DFT results

F-terminated m-HfO2(-111) (18.3 F nm⁻²), reaction Hf(acac)* + F* + Sn(acac)2(g) → Hf(acac)2* + SnF(acac)(g) at a top Hf atom (originally bonded to 6 F; already out on the surface, 6.3 Å from its lattice site), on a reconstructed surface, cell area 1.31 nm²
functional: r2SCAN+rVV10
remark: not checked against measurements; the surface has many rebuilt forms, and lower ones may exist; the surface is metastable, as it has a lower form
energy change on ligand uptake: -0.99 eV

ScF3(100) at its sixfold site, reaction Sc(py)* + pyridine(g) → Sc(py)2* (py = pyridine) at a top Sc atom (originally bonded to 6 F), 1.62 nm² cell
functional: ωB97M-V//r2SCAN+rVV10
remark: not checked against measurements; a state may be metastable
energy change on ligand uptake: -1.28 eV

fluorinated (111) surface of cubic bixbyite In2O3, 3.4 F atoms/nm², reaction In(tfac)* + F* + Htfac(g) → In(tfac)2* + HF(g) (tfac = trifluoroacetylacetonate) at a top In atom (originally bonded to 3 O and 3 F), surface unit cell of 1.78 nm²
functional: RPBE//r2SCAN+rVV10
remark: not checked against measurements; a state may be metastable
energy change on ligand uptake: 1.65 eV

(101) facet of ZnF2, reaction Zn(CH3)* + F* + CH4(g) → Zn(CH3)2* + HF(g) at a top Zn atom (originally bonded to 5 F), surface unit cell of 1.32 nm²
functional: r2SCAN+rVV10
remark: not checked against measurements; a state may be metastable
energy change on ligand uptake: 2.22 eV

α-AlF3(01-12) at the hexacoordinated surface site, reaction Al(Me2amd)2* + F* + H(Me2amd)(g) → Al(Me2amd)3* + HF(g) (Me2amd = N,N'-dimethylacetamidinate) at a top Al atom (originally bonded to 6 F), surface unit cell of 1.92 nm²
functional: RPBE//r2SCAN+rVV10
remark: not checked against measurements; a state may be metastable
energy change on ligand uptake: 1.42 eV

β-ZrF4(100) with one ZrF4 adunit, reaction Zr(NH2)* + F* + NH3(g) → Zr(NH2)2* + HF(g) at the added Zr atom (originally bonded to 6 F), surface unit cell of 1.54 nm²
functional: ωB97M-V//r2SCAN+rVV10
remark: not checked against measurements; a state may be metastable
energy change on ligand uptake: 0.74 eV

(111) facet of CaF2, reaction CaI* + F* + HI(g) → CaI2* + HF(g) at a top Ca atom (originally bonded to 7 F), surface unit cell of 1.52 nm²
functional: ωB97M-V//r2SCAN+rVV10
remark: not checked against measurements; a state may be metastable
energy change on ligand uptake: -0.03 eV

beta-PbF2 (111), reaction Pb(CH3)* + F* + Al(CH3)3(g) → Pb(CH3)2* + AlF(CH3)2(g) at a top Pb atom (originally bonded to 7 F), surface unit cell of 1.35 nm²
functional: ωB97M-V//r2SCAN+rVV10
remark: not checked against measurements; may include a rearrangement of the surface
energy change on ligand uptake: 0.49 eV